{"compound": "volume diffusion of titanium in copper", "method": "RPBE+D4", "remark": "the same calculation in r2SCAN missed its lab check", "diffusion barrier of the Ti_CuV_Cu pair [eV]": 0.76}